crystal & space group & method & cell volume per atom [A^3/atom] \\
\hline
Ti2BC & C2/m & LDA & 10.3 \\
CMg₂Nb₂ & P3̄m1 & r2SCAN & 17.2 \\